Simulation summary

## SiH2Cl* → SiHCl* + H* on W(110)
harmonic transition-state theory on optB88-vdW//rev-vdW-DF2 results
remark: the same calculation in rev-vdW-DF2 missed its lab check on barriers
common logarithm of the rate constant of the back reaction in s⁻¹ per site, at 300 °C and unit coverages: 9.2

## Re3N (space group P-6m2), r2SCAN structure
LAK + Boltzmann transport with a constant relaxation time results
remark: the same calculation in r2SCAN missed its lab check on Hall coefficients for a constant mean free path
ordinary low-field Hall coefficient R_H for B ∥ a at 295 K (negative for electrons): -0.095 ×10⁻¹⁰ m³/C
initial slope dρ_H/dB of the ordinary Hall resistivity at 295 K for B ∥ c (negative if electron-like): -1.88 ×10⁻¹⁰ m³/C
orientationally averaged weak-field ordinary Hall coefficient at 295 K: -0.689 ×10⁻¹⁰ m³/C

## C at the Σ13 (510) symmetric tilt boundary with a [001] tilt axis in bcc molybdenum, 1.32 solute atoms/nm²
r²SCAN results
remark: this method missed its lab check
strongest-binding-site segregation energy, relative to the most stable site in bulk Mo (negative if bound): -2.65 eV

## an isolated pair of neutral Be and Ne atoms, lowest electronic state found, head-on collision, by centre-of-mass energy
scalar-relativistic LDA results
remark: not checked against measurements
classical turning point at 1 eV: 1.588 Å
classical turning point at 3 eV: 1.223 Å
classical turning point at 10 eV: 0.969 Å
classical turning point at 30 eV: 0.770 Å
classical turning point at 100 eV: 0.561 Å
classical turning point at 300 eV: 0.3617 Å

## surface reaction CoH(PF3)4_ads → Co(PF3)4_ads + H_ads on CoSi(100), Co/Si termination
harmonic transition-state theory on rev-vdW-DF2 results
remark: this method missed its lab check on barriers; no saddle was found on the path
log10 k_f(200 °C) in s⁻¹: 10.2
log10 k_f(300 °C) in s⁻¹: 10.8
log10 k_f(400 °C) in s⁻¹: 11.2
common logarithm of the rate constant of the back reaction in s⁻¹ per site, at 300 °C and unit coverages: 10.5
log10 of the reaction probability per gas-surface collision at 300 °C: -0.7

## NH2/NH-terminated β-Si3N4(0001) (6.0 NH2 nm⁻², 6.0 NH nm⁻²), band of the umbrella of CH3 bonded to C (one mode per cell) at the reacting site after the step N-H* + Si(nPr)Cl3 → N-Si(nPr)Cl2* + HCl, computational cell 1.5 nm² in area
PBEsol results
remark: not checked against measurements; the product may have lower forms; rough, from few k-points
in-plane infrared intensity I_x + I_y per cell: 1.3 km/mol

## the reaction Al(N(CH3)2)3* → Al(N(CH3)2)2* + N(CH3)2* on Al-terminated γ-TiAl(110)
RPBE//rev-vdW-DF2 results
activation barrier relative to the adsorbed reactant: 0.61 eV
transition-state energy relative to the gas-phase reactant: -0.42 eV

## the reaction Rh(EtCp)(cod)(g) + 67/2 N2O(g) → Rh(s) + 15 CO2(g) + 7 H2(g) + 67/2 N2(g) + 7/2 H2O(g), cod: 1,5-cyclooctadiene
CCSD(T) with measured sublimation enthalpies results
enthalpy of reaction at 298 K: -101.09 eV

## scission of surface-bound CH3CH(C)OH into surface-bound CH3CHC and OH on Co(0001)
rev-vdW-DF2 results
carbon-oxygen distance in the activated complex (bond being broken): 2.05 Å
magnitude of the TS imaginary frequency with the slab atoms held fixed: 384 cm-1
Q_ads^TS (Bader, net): -0.73 e
zero-point energy contribution to the forward activation barrier: -0.10 eV

## InGaZnO4 (amorphous, low density, 5.24 g/cm³), In atom (bonded to 5 O; 2.75 Å from the defect) at interstitial H (charge +1; as a hydroxyl; nearest metals Zn at 2.5 Å, Zn at 2.6 Å, Zn at 2.6 Å, In at 2.7 Å and In at 3.2 Å)
r²SCAN results
remark: such values missed their lab check, which had only other elements; a learned potential made the glass; includes a lasting rearrangement of the glass
nuclear quadrupole interaction constant C_Q(¹¹⁵In): 239 MHz
electric-field-gradient (EFG) asymmetry η: 0.57

## amorphous In-Ga-Zn oxide (In:Ga:Zn = 5:1:6), O atom (bonded to 3 In and 1 Zn; 2.40 Å from the defect) at interstitial H (charge -1; as H on metal; nearest metals Zn at 1.6 Å, Zn at 1.7 Å, In at 2.7 Å, In at 3.4 Å and Ga at 3.6 Å)
HSE06 on r²SCAN geometries results
remark: such values missed their lab check; a learned potential made the glass; usually not the lowest form at this charge; includes a lasting rearrangement of the glass
¹⁷O quadrupole coupling constant (C_Q): 2.88 MHz

## the reaction Si3H8* → SiH3SiHSiH3* + H* on Si-terminated tetragonal MoSi2(112) precovered with 16.9 Si per nm², 1.24 nm² cell
harmonic transition-state theory on r²SCAN+rVV10//rev-vdW-DF2 results
remark: the same calculation in rev-vdW-DF2 missed its lab check on clean surfaces' barriers; the layer has a lower arrangement that the search missed; the surface itself rearranges; counts from the reactant's rearranged layer
log10 of the reaction probability per gas-surface collision at 300 °C: -3.3

## one Si atom on free-standing graphene with a divacancy
RPBE-D3(0) on r²SCAN+rVV10 geometries results
remark: barely checked against measurements
energy released on binding the free atom at its most stable site: 6.91 eV

## HfO2:Ca (Pca2₁, 3.12% cation-site substitution, 1.56% of O sites vacant for charge balance), biaxially strained (-1%) (001) film, one Hf31CaO63 special quasi-random supercell, monodomain state, direction 1 the long axis and direction 3 the polar axis, with P measured from fluorite
LDA results
remark: not checked against measurements
piezoelectric coefficient e33: -1.11 C m⁻²
piezoelectric coefficient e31: -0.75 C m⁻²
piezoelectric coefficient e32: -1.37 C m⁻²
piezoelectric coefficient e15: -0.03 C m⁻²
piezoelectric coefficient e24: 0.73 C m⁻²

## Si-H cleavage by HF2⁻(aq) in Si(OH)2F-H, 3 additional explicit H₂O, etchant at 1 mol L⁻¹, associative reaction path
r²SCAN-D4/SMD//B3LYP-D4 results
remark: this method missed its lab check; the change with temperature is unreliable
log10 of the per-bond transition state theory rate in s⁻¹ at 80 °C in 1 M etchant: 6.5

## a-Ga-Zn-O (cation ratio Ga:Zn = 1:1), Zn atom (bonded to 4 O; 3.90 Å from the defect) at interstitial H (charge -1; as a hydroxyl; nearest metals Zn at 2.5 Å, Ga at 2.6 Å, Zn at 2.6 Å, Zn at 2.6 Å and Zn at 2.6 Å)
HSE06 on r²SCAN geometries results
remark: such values missed their lab check; a learned potential made the glass; it may ionize in a larger cell; metals trap two of the electrons, and in HSE06 such forms are almost never as stable as charge +1; includes a lasting rearrangement of the glass
⁶⁷Zn quadrupole coupling constant (C_Q): -31.2 MHz

## gas-phase reaction SiH2(NH2Me) → SiH2 + MeNH2
CCSD(T)//PBE0-D3(BJ) results
remark: not checked against measurements
bond dissociation enthalpy at 298 K: 126.3 kJ mol⁻¹

## pristine (111) facet of Cu, ordered monolayer of the carboxylic acid C9H18O2 (R-COOH → RCOO* + ½ H2, R = octyl), 3.64 molecules/nm², 1 per cell
rev-vdW-DF2 results
remark: this kind of calculation missed its lab check; such changes were mostly too negative
work function change upon coating: -0.96 eV

## Si dangling bond back-bonded to one Ge, one O and one Si near the interface of HfO2/SiO2 on Si0.75Ge0.25(001) pseudomorphically strained to Si, 0.6 Å into the Si0.75Ge0.25 from interface 1, the upper (001) face of Si0.75Ge0.25 against SiO2, total charge 0, reaction: Si• + NH3 → Si-NH2 + H
r²SCAN+rVV10 results
remark: one path at one site in one model; the bonds that change differ from those named; the released atom ends up bonded, not free; not checked against measurements
energy of the transition state with respect to the neutral dangling bond plus free NH3: 0.04 eV

## ZrSi2 (zirconium disilicide) (space group Cmcm), substitutional Al on the Zr site
PBEsol results
remark: not checked against measurements
formation energy above that of the most favorable Al site, at the Zr-rich extreme where the formation energy of a native defect falls to zero: 5.03 eV
formation energy above that of the most favorable Al site, at the Si-rich extreme where the formation energy of a native defect falls to zero: 0.00 eV
formation energy above that of the most favorable Al site, for chemical potentials at the middle of their allowed range: 2.29 eV

## gas-phase reaction cyclo[CH(SiI3)CHCHCHCH] → cyclo[CHCHCHCHCHI] + SiI2
CCSD(T)//PBE0-D3(BJ) results
remark: not checked against measurements
molar enthalpy of reaction at 298 K: 275.6 kJ mol⁻¹

## a-In-Zn-O (cation ratio In:Zn = 1:3), O atom (bonded to 1 In and 3 Zn at 1.97 to 2.21 Å), non-defective cell, melt-quench realization 1
r²SCAN with semicore states results
remark: such values missed their lab check; a learned potential made the glass
¹⁷O quadrupole coupling constant (C_Q): 3.15 MHz

## copper–ligand bond scission Cu(P(CH3)3)* → Cu* + P(CH3)3* on Al-terminated θ-CuAl2(001)
harmonic transition-state theory on optB88-vdW//rev-vdW-DF2 results
remark: the same calculation in rev-vdW-DF2 missed its lab check on barriers; the surface itself rearranges
common logarithm of the rate constant of the back reaction in s⁻¹ per site, at 300 °C and unit coverages: 10.1

## Si0.5Ge0.5(100), with OH on each dimer's Si and H on its Ge, on alternate sides of the row, reaction O-H* + HfCl4 → O-HfCl3* + HCl (first ligand exchange), slab model with a 1.22 nm² lateral cell
RPBE//r²SCAN+rVV10 results
remark: not checked against measurements; one random arrangement of the alloy
ΔE_ads before reaction (negative if bound): 0.05 eV
overall reaction energy, from separated reactants to separated products: 0.06 eV
reaction energy to the adsorbed product state, referenced to the separated reactants, before desorption: 0.09 eV
desorption energy E_des (gaseous product): -0.03 eV

## substitutional Mo at one S site next to a vacant S site in the same S plane of freestanding single-layer 2H-MoS2
HSE06 results
remark: not checked against measurements
binding energy of the complex for neutral defects (energy released on pairing): 0.40 eV

## CCCCC(ads) → CCC(ads) + C2(ads) on Mo3Si(110) with Si termination
r²SCAN+rVV10//rev-vdW-DF2 results
remark: not checked against measurements
surface reaction energy ΔE, each adsorbate in its own cell: 0.58 eV

## CHOH adsorbed on Ru(0001) precovered with 9.8 CO per nm², 1.02 nm² cell
rev-vdW-DF2 results
Bader net charge Q_ads: -0.20 e
work function change upon adsorption, ΔΦ: -0.28 eV
largest harmonic frequency of the adsorbed species: 3442 cm-1

## Ti2Ag (space group I4/mmm)
RPBE + Boltzmann transport with electron-phonon scattering results
remark: the same calculation in r2SCAN missed its lab check on Hall coefficients for a constant mean free path
ordinary low-field Hall coefficient R_H for B ∥ a at 295 K (negative for electrons): 1.81 ×10⁻¹⁰ m³/C
initial slope dρ_H/dB of the ordinary Hall resistivity at 295 K for B ∥ c (negative if electron-like): 2.28 ×10⁻¹⁰ m³/C
orientationally averaged weak-field ordinary Hall coefficient at 295 K: 1.97 ×10⁻¹⁰ m³/C
phonon-limited Hall mobility at 295 K from direction-averaged transport coefficients: 7.5 cm² V⁻¹ s⁻¹

## In-doped AlN in the planar-constrained layered hexagonal phase (16.7% overall cation substitution, dopants only in every other (0001) plane), no applied stress or strain, modeled with an Al40In8N48 cell
r²SCAN+rVV10 results
average volume per cation: 21.17 Å³
axial ratio c/a: 1.286

## gaseous AsCl2(SMe), name: dichloro(methanethiolato)arsine
ωB97M-V//ωB97X-D3(BJ) results
S 3p AO contribution to the ionized MO (vertical ionization): 84 %
Cl 3p AO contribution to the ionized MO (vertical ionization): 7 %
H 1s AO contribution to the ionized MO (vertical ionization): 5 %
hole-orbital RMS radius (vertical ionisation): 1.6 Å

## RP-type layered perovskite Ca2TiO4, stress-free, space group Pbca, the ideal Ruddlesden-Popper cell's axes a ≤ b, single domain at 0 K and fixed strain
r²SCAN+rVV10 with PBEsol's Born charges and ε∞ results
remark: this method missed its lab check
ε_s along a: 73.4
static permittivity ε_b: 73.4
c-axis static κ: 18.1

## pristine (-111) facet of m-ZrO2, Cl atom (in Cl3Hf; bonded to Hf) of the adsorbed product of the step HfCl4 → HfCl3* + Cl*, at a coverage of 0.75/nm²
HSE06 ΔSCF on r²SCAN+rVV10 geometries results
remark: its lab check passed, but had no case like this; the product may have lower forms
BE(Cl 2p3/2) relative to E_vac of the surface prior to adsorption (single-line experimental calibration): 204.47 eV